Task: estimate the SOGGA result for Mg3ScGaO6 (R3m).
Answer: directionally averaged hole effective mass (harmonic mean) 1.206 m_e

Task: estimate the optB88-vdW result for HfPt2S6 (C2/m).
Answer: directionally averaged hole effective mass (harmonic mean) 1.427 m_e

Q: What does PBEsol give for SnTaNbSO5 (Cm)?
A: The directionally averaged hole effective mass (harmonic mean) is 0.714 m_e.

Q: What does rMGGAC give for Na2LiAsSe4 (I-4)?
A: The directionally averaged hole effective mass (harmonic mean) is 1.080 m_e.

Q: What does LDA give for strontium nitride fluoride (Fd-3m) (remark: doubtful)?
A: The directionally averaged hole effective mass (harmonic mean) is 5.259 m_e.

Task: estimate the PBEsol result for CdZn4Se2Te3 (R3m).
Answer: directionally averaged hole effective mass (harmonic mean) 0.176 m_e

Q: What does rVV10 give for KBaSb (P4/nmm) (remark: doubtful)?
A: The directionally averaged hole effective mass (harmonic mean) is 0.969 m_e.

Task: estimate the r2SCAN result for MgHfF6 (Fm-3m) (remark: doubtful).
Answer: directionally averaged hole effective mass (harmonic mean) 3.304 m_e

Q: What does PBEsol+D3 give for Li5PS (P4/mmm) (remark: doubtful)?
A: The directionally averaged hole effective mass (harmonic mean) is 0.439 m_e.

Q: What does mBEEF give for Cs2Rb2OIBr (I4mm) (remark: doubtful)?
A: The directionally averaged hole effective mass (harmonic mean) is 1.682 m_e.

Task: estimate the PBEsol result for Cs2MgPbSe3S (Cm).
Answer: directionally averaged hole effective mass (harmonic mean) 0.558 m_e, VRH shear modulus G 10.69 GPa, polycrystalline Young's modulus (Hill) 27.35 GPa, highest phonon frequency at q = 0 for the cell used in the calculation 299.4 cm^-1, Cs2MgPbSe4–Cs2MgPbS4 mixing energy (I-42m endmembers as reference) 1.651 meV per atom and Poisson's ratio from the Hill-averaged bulk and shear moduli 0.279

Task: estimate the r2SCAN result for SiGe3N4 (Pm).
Answer: directionally averaged hole effective mass (harmonic mean) 0.343 m_e, highest phonon frequency at q = 0 for the cell used in the calculation 935.1 cm^-1 and SiN–GeN mixing energy (Pnnm endmembers as reference) 2.093 meV per atom

Task: estimate the mTASK result for LiBa2AgP2 (P-6m2).
Answer: directionally averaged hole effective mass (harmonic mean) 0.208 m_e

Task: estimate the HSEsol result for CoSnCl2F4 (P-1) (remark: doubtful).
Answer: directionally averaged hole effective mass (harmonic mean) 3.963 m_e

Task: estimate the PBEsol result for Ca2SrWO6 (C2/m) (remark: doubtful).
Answer: directionally averaged hole effective mass (harmonic mean) 2.765 m_e

Task: estimate the r2SCAN result for Ba2MgSe2I2 (I4/mmm).
Answer: directionally averaged hole effective mass (harmonic mean) 0.707 m_e